formula  space group  method  volume [Å³/atom]
CsI3Ta  P63/mmc, hexagonal  DFT (PBEsol)  37
CaIrSe6Sr2  P21/c, monoclinic  MACE-MPA-0 (machine-learned potential)  27